Simulation summary

## 0.25 ML O(fcc)/Ir(111)-(2×2), I atom (bonded to 3 Ir of the surface) of reacted SiH2I2 (split into HISi (on Ir and O), OH (with O from the slab, with no bond to the surface) and I (on Ir)), coverage 0.98 per nm²
r2SCAN+rVV10 results
remark: other products may be lower
shortest bond length I-Ir (to the surface): 2.73 Å
longest bond length I-Ir (to the surface): 2.81 Å
height above the adsorbate-free surface's top heavy atom: 1.1 Å